Computed values

At the LDA level, the (100) Ta2AuAl surface (I4/mmm) (9.7-Å-thick slab) shows a density of states N(E) averaged over approximately EF ± 0.2 eV of 0.729 states/eV per atom.

At the PBEsol level, V2AlN (P6_3/mmc) shows a density of states N(E) averaged over approximately EF ± 0.2 eV of 0.671 states/eV per atom, a G_VRH of 137.4 GPa, a Young's modulus (Voigt–Reuss–Hill average) of 332.2 GPa, an elastic constant C11 of 354.2 GPa, an elastic constant C12 of 68.53 GPa and an elastic constant C13 of 128.8 GPa.

At the HSE06 level, the (110) Sc4CoNi3 surface (P4/mmm) (8.8-Å-thick slab) shows a density of states N(E) averaged over approximately EF ± 0.2 eV of 0.387 states/eV per atom, a DOS spin polarization near EF of 26.03 % and a maximum spin magnetic moment on a single atom of 1.608 μB.

At the MS-B86bl level, the (110) surface of Ta4WRu (P4/mmm) (4.5 Å film) shows a density of states N(E) averaged over approximately EF ± 0.2 eV of 1.366 states/eV per atom.

At the HSEsol level, Ru2CoCu (P-6m2) shows a density of states N(E) averaged over approximately EF ± 0.2 eV of 0.603 states/eV per atom, a DOS spin polarization near EF of 17.25 % and a maximum spin magnetic moment on a single atom of 2.232 μB.

At the r2SCAN level, Ru5RhPt2 (P3m1) shows a density of states N(E) averaged over approximately EF ± 0.2 eV of 0.991 states/eV per atom.

According to r2SCAN, the (001) FeZn2 surface (I4_1/amd) (5.4-Å-thick slab) (remark: doubtful: the run may have ended in a false, metastable or unconverged electronic or spin state) has a density of states N(E) averaged over approximately EF ± 0.2 eV of 0.800 states/eV per atom and a DOS spin polarization near EF of -58.80 %.

According to PBEsol, the (101) Ir2NiO6 surface (P4_2/mnm) (8.0-Å-thick slab) has a density of states N(E) averaged over approximately EF ± 0.2 eV of 0.554 states/eV per atom, a DOS spin polarization near EF of -13.00 % and a maximum spin magnetic moment on a single atom of 0.468 μB.